DFT results

## AlC2Mn4Sn (P-6m2)
r²SCAN results
shortest Mn–C bond length: 2.00 angstrom
shortest Mn–Al bond length: 2.70 angstrom
shortest Mn–Sn bond length: 2.89 angstrom